Computed values

At the r2SCAN meta-GGA level, RuCu$_2$Al$_6$ in I4/mmm (at 4.5 GPa) shows a dilatation ΔV/V of -3.706 %.

According to PBE+D3(BJ), MgSnO$_2$ in P4mm (at 4 GPa) has a dilatation ΔV/V of -9.641 %.

At the GGA-PBEsol level, trigonal caesium antimony chloride in P321 (at 4 GPa) shows a dilatation ΔV/V of -16.27 %.

According to GGA-PBE, MgZn2S2Se in P3m1 (at 3 GPa) has a dilatation ΔV/V of -4.427 %.